Computed values

r²SCAN+rVV10 gives a surface Si atom (bonded to 3 Si, and to N of the adsorbate; 0.2 Å below the adsorbate-free surface's top heavy atom) beside the adsorbed product of the step HfCp(NMe2)3 → Hf(C5H5)(NMe2)2* + NMe2* on bare Si(100) in the p(2×2) buckled-dimer reconstruction (coverage 0.85 per nm²) (remark: the product may have lower forms) a shortest Si–Si bond length of 2.36 Å, a longest Si–Si bond length of 2.40 Å and a substrate–adsorbate bond distance d(Si–N) of 1.75 Å.